Crystal  Case  Method  Remark  Result
clean InP(001)-(2×4) in the mixed-dimer model  reaction In(CH3)3(g) → In(CH3)2* + CH3* (dissociative adsorption; In(CH3)2 goes to the P atom and CH3 to the In atom) at the two atoms of one dimer (bare In and bare P), A = 2.77 nm² per surface cell  transition-state theory on r²SCAN+rVV10  this method missed its lab check on barriers  log10 of the rate of crossing the barrier in s⁻¹ (from the gas at 1 Torr, per free site, 550 °C) 4.2; log10 of the rate of crossing the barrier in s⁻¹ (from the gas at 1 Torr, per free site, 700 °C) 3.7; log10 of the rate constant of crossing the barrier in s⁻¹ (from the adsorbed state, 400 °C) 10.6; log10 of the rate constant of crossing the barrier in s⁻¹ (from the adsorbed state, 550 °C) 10.9; log10 of the rate constant of crossing the barrier in s⁻¹ (from the adsorbed state, 700 °C) 11.2
α-cristobalite SiO2(101) surface with 4.9 single silanols/nm²  etch step (*O)3SiCl + H2O(g) → (*O)2SiCl(OH) + *OH (H2O breaking the Si-O back bond), simulation cell of 1.63 nm²  transition-state theory on HSE06-D3(BJ)//r²SCAN+rVV10 with a CCSD(T) cluster correction  r2SCAN+rVV10 missed its lab check on barriers; a higher saddle may lie on the way  log10 of the rate of crossing the barrier in s⁻¹ (from the gas at 1 Torr, per free site, 25 °C) -20.1; log10 of the rate of crossing the barrier in s⁻¹ (from the gas at 1 Torr, per free site, 250 °C) -10.6; log10 of the rate of crossing the barrier in s⁻¹ (from the gas at 1 Torr, per free site, 600 °C) -5.5; log10 of the rate constant of crossing the barrier in s⁻¹ (from the adsorbed state, 25 °C) -19.1; log10 of the rate constant of crossing the barrier in s⁻¹ (from the adsorbed state, 250 °C) -5.8; log10 of the rate constant of crossing the barrier in s⁻¹ (from the adsorbed state, 600 °C) 1.3
fluorinated m-HfO2(-111), F areal density 18.3 × 10¹⁴ cm⁻²  ligand transfer F* + B(CH3)3 → CH3* + BF(CH3)2, which hands CH3 to a top Hf atom (originally bonded to 5 F and 3 O), surface area of 1.31 nm² per cell  transition-state theory on RPBE//r²SCAN+rVV10  r2SCAN+rVV10 missed its lab check on barriers; the starting site has a lower form; the surface is metastable, as it has a lower form  log10 of the rate of crossing the barrier in s⁻¹ (from the gas at 1 Torr, per free site, 150 °C) -25.1; log10 of the rate of crossing the barrier in s⁻¹ (from the gas at 1 Torr, per free site, 250 °C) -20.4; log10 of the rate of crossing the barrier in s⁻¹ (from the gas at 1 Torr, per free site, 350 °C) -17.2
Si(111) capped by a monolayer of H, one on each topmost Si  etch step (*Si)3SiH + HBr(g) → (*Si)3SiBr + H2(g) (HBr replacing H), surface area of 1.15 nm² per cell  transition-state theory on ωB97M-V//r²SCAN+rVV10 with a CCSD(T) cluster correction  r2SCAN+rVV10 missed its lab check on barriers  log10 of the rate of crossing the barrier in s⁻¹ (from the gas at 1 Torr, per free site, 25 °C) -20.0; log10 of the rate of crossing the barrier in s⁻¹ (from the gas at 1 Torr, per free site, 250 °C) -10.1; log10 of the rate of crossing the barrier in s⁻¹ (from the gas at 1 Torr, per free site, 600 °C) -4.7; log10 of the rate constant of crossing the barrier in s⁻¹ (from the adsorbed state, 25 °C) -12.5
bare MgO(100)  etch step CH2F2(g) → CH2F (on 1 Mg and 1 O) + F (on 1 Mg) (CH2F2 breaking its C-F bond), 1.41 nm² cell  transition-state theory on r²SCAN+rVV10  not checked against measurements  log10 of the rate of crossing the barrier in s⁻¹ (from the gas at 1 Torr, per free site, 25 °C) -29.8; log10 of the rate of crossing the barrier in s⁻¹ (from the gas at 1 Torr, per free site, 250 °C) -16.2; log10 of the rate of crossing the barrier in s⁻¹ (from the gas at 1 Torr, per free site, 600 °C) -8.8; log10 of the rate constant of crossing the barrier in s⁻¹ (from the adsorbed state, 25 °C) -25.8; log10 of the rate constant of crossing the barrier in s⁻¹ (from the adsorbed state, 250 °C) -9.4; log10 of the rate constant of crossing the barrier in s⁻¹ (from the adsorbed state, 600 °C) -0.7
NH2/NH-terminated β-Si3N4(0001) (6.0 NH2 nm⁻², 6.0 NH nm⁻²)  reaction N-H* + Si(nPr)Cl3 → N-Si(nPr)Cl2* + HCl (first ligand exchange), A = 1.50 nm² per surface cell  transition-state theory on ωB97M-V//r²SCAN+rVV10 with a CCSD(T) cluster correction  r2SCAN+rVV10 missed its lab check on barriers  log10 of the rate of crossing the barrier in s⁻¹ (from the gas at 1 Torr, per free site, 100 °C) -1.9; log10 of the rate of crossing the barrier in s⁻¹ (from the gas at 1 Torr, per free site, 200 °C) -1.7; log10 of the rate of crossing the barrier in s⁻¹ (from the gas at 1 Torr, per free site, 300 °C) -1.6; log10 of the rate of crossing the barrier in s⁻¹ (from the gas at 1 Torr, per free site, 400 °C) -1.4; log10 of the rate constant of crossing the barrier in s⁻¹ (from the adsorbed state, 100 °C) 4.1; log10 of the rate constant of crossing the barrier in s⁻¹ (from the adsorbed state, 200 °C) 5.8
Cl-terminated Si(001)-(2×1) with a subsurface C neighbour (one atom, just below the reaction site)  reaction H(g) + Cl* → HCl(g) (abstraction by a radical) at a surface Si atom, A = 2.36 nm² per surface cell  transition-state theory on RPBE//r²SCAN+rVV10  r2SCAN+rVV10 missed its lab check on barriers  log10 of the rate of crossing the barrier in s⁻¹ (from the gas at 1 Torr, per free site, 400 °C) 3.5; log10 of the rate of crossing the barrier in s⁻¹ (from the gas at 1 Torr, per free site, 600 °C) 4.1; log10 of the rate of crossing the barrier in s⁻¹ (from the gas at 1 Torr, per free site, 800 °C) 4.4; log10 of the rate of crossing the barrier in s⁻¹ (from the gas at 1 Torr, per free site, 1000 °C) 4.7
H-terminated Si(001)-(2×1) except at the reaction site  reaction SnH4(g) → SnH3* + H* (dissociative adsorption) at the two atoms of one dimer (bare Ge and bare Ge), A = 2.36 nm² per surface cell  transition-state theory on ωB97M-V//r²SCAN+rVV10  r2SCAN+rVV10 missed its lab check on barriers  log10 of the rate of crossing the barrier in s⁻¹ (from the gas at 1 Torr, per free site, 400 °C) 4.2; log10 of the rate of crossing the barrier in s⁻¹ (from the gas at 1 Torr, per free site, 600 °C) 3.8; log10 of the rate of crossing the barrier in s⁻¹ (from the gas at 1 Torr, per free site, 800 °C) 3.7; log10 of the rate of crossing the barrier in s⁻¹ (from the gas at 1 Torr, per free site, 1000 °C) 3.6; log10 of the rate constant of crossing the barrier in s⁻¹ (from the adsorbed state, 400 °C) 10.6; log10 of the rate constant of crossing the barrier in s⁻¹ (from the adsorbed state, 600 °C) 10.9
H-covered Ge(110)  reaction PH3(g) + H* → PH2* + H2(g) (exchange with a surface group; the two bonds swap partners) at a surface Ge atom, 1.36 nm² cell  transition-state theory on RPBE//r²SCAN+rVV10  not checked against measurements  log10 of the rate of crossing the barrier in s⁻¹ (from the gas at 1 Torr, per free site, 300 °C) -17.0; log10 of the rate of crossing the barrier in s⁻¹ (from the gas at 1 Torr, per free site, 400 °C) -14.0; log10 of the rate of crossing the barrier in s⁻¹ (from the gas at 1 Torr, per free site, 500 °C) -11.7
GaF3(01-12) surface at its five-coordinated site  ligand transfer F* + SiHCl(CH3)2 → Cl* + SiHF(CH3)2, which hands Cl to a top Ga atom (originally bonded to 5 F), surface area of 2.01 nm² per cell  transition-state theory on ωB97M-V//r²SCAN+rVV10  r2SCAN+rVV10 missed its lab check on barriers  log10 of the rate of crossing the barrier in s⁻¹ (from the gas at 1 Torr, per free site, 350 °C) 4.6; log10 of the rate constant of crossing the barrier in s⁻¹ (from the adsorbed state, 150 °C) 6.4; log10 of the rate constant of crossing the barrier in s⁻¹ (from the adsorbed state, 250 °C) 7.5; log10 of the rate constant of crossing the barrier in s⁻¹ (from the adsorbed state, 350 °C) 8.2
hydroxylated (0001) surface of hexagonal La2O3 with 10.0 OH groups per nm²  reaction O-HfCl3* + H2O → O-HfCl2(OH)* + HCl (co-reactant's ligand exchange; following O-H* + HfCl4 → O-HfCl3* + HCl; the grafted Hf is bonded to one O and two OH of the surface), A = 1.20 nm² per surface cell  transition-state theory on RPBE//r²SCAN+rVV10  r2SCAN+rVV10 missed its lab check on barriers; a higher saddle may lie on the way; a lower path may exist; the barrier may be largely the molecule's release from another site  log10 of the rate of crossing the barrier in s⁻¹ (from the gas at 1 Torr, per free site, 200 °C) -9.2; log10 of the rate of crossing the barrier in s⁻¹ (from the gas at 1 Torr, per free site, 300 °C) -7.4; log10 of the rate of crossing the barrier in s⁻¹ (from the gas at 1 Torr, per free site, 400 °C) -6.1; log10 of the rate constant of crossing the barrier in s⁻¹ (from the adsorbed state, 100 °C) -5.6; log10 of the rate constant of crossing the barrier in s⁻¹ (from the adsorbed state, 200 °C) -1.8; log10 of the rate constant of crossing the barrier in s⁻¹ (from the adsorbed state, 300 °C) 0.6
adsorbate-free rutile SnO2(110)  etch step CHF3(g) → CF2 (near the surface, with no covalent bond to it) + F (on 1 Sn) + H (on 1 O) (CHF3 breaking its C-F bond), simulation cell of 1.29 nm²  transition-state theory on rev-vdW-DF2//r²SCAN+rVV10  not checked against measurements; sensitive to the slab's thickness  log10 of the rate of crossing the barrier in s⁻¹ (from the gas at 1 Torr, per free site, 25 °C) 0.8; log10 of the rate of crossing the barrier in s⁻¹ (from the gas at 1 Torr, per free site, 250 °C) 1.2; log10 of the rate of crossing the barrier in s⁻¹ (from the gas at 1 Torr, per free site, 600 °C) 1.7; log10 of the rate constant of crossing the barrier in s⁻¹ (from the adsorbed state, 25 °C) 3.4; log10 of the rate constant of crossing the barrier in s⁻¹ (from the adsorbed state, 250 °C) 7.5; log10 of the rate constant of crossing the barrier in s⁻¹ (from the adsorbed state, 600 °C) 9.7
hydroxylated monoclinic ZrO2(-111), with 4.5 bridging OH per nm²  reaction O-Hf(NEtMe)3* + H2O → O-Hf(NEtMe)2(OH)* + HNEtMe (co-reactant's ligand exchange; following O-H* + Hf(NEtMe)4 → O-Hf(NEtMe)3* + HNEtMe; the grafted Hf is bonded to two O of the surface), 1.33 nm² cell  transition-state theory on RPBE//r²SCAN+rVV10  r2SCAN+rVV10 missed its lab check on barriers; a higher saddle may lie on the way; the barrier may be largely the molecule's release from another site  log10 of the rate of crossing the barrier in s⁻¹ (from the gas at 1 Torr, per free site, 300 °C) -1.1; log10 of the rate of crossing the barrier in s⁻¹ (from the gas at 1 Torr, per free site, 400 °C) -0.7; log10 of the rate constant of crossing the barrier in s⁻¹ (from the adsorbed state, 100 °C) 2.8; log10 of the rate constant of crossing the barrier in s⁻¹ (from the adsorbed state, 200 °C) 4.9; log10 of the rate constant of crossing the barrier in s⁻¹ (from the adsorbed state, 300 °C) 6.3; log10 of the rate constant of crossing the barrier in s⁻¹ (from the adsorbed state, 400 °C) 7.3
amorphous InGaZnO4 with 6.9 OH/nm²  reaction O-Si(OEt)3* + H2O → O-Si(OH)(OEt)2* + EtOH (co-reactant's ligand exchange; following O-H* + Si(OEt)4 → O-Si(OEt)3* + EtOH; the grafted Si is bonded to one O of the surface), A = 1.16 nm² per surface cell  transition-state theory on rev-vdW-DF2//r²SCAN+rVV10  r2SCAN+rVV10 missed its lab check on barriers; one patch of a glass that a learned potential made; the barrier may be largely the molecule's release from another site  log10 of the rate of crossing the barrier in s⁻¹ (from the gas at 1 Torr, per free site, 100 °C) -5.1; log10 of the rate of crossing the barrier in s⁻¹ (from the gas at 1 Torr, per free site, 200 °C) -3.9; log10 of the rate of crossing the barrier in s⁻¹ (from the gas at 1 Torr, per free site, 300 °C) -3.0; log10 of the rate of crossing the barrier in s⁻¹ (from the gas at 1 Torr, per free site, 400 °C) -2.4; log10 of the rate constant of crossing the barrier in s⁻¹ (from the adsorbed state, 100 °C) -4.0; log10 of the rate constant of crossing the barrier in s⁻¹ (from the adsorbed state, 200 °C) -0.6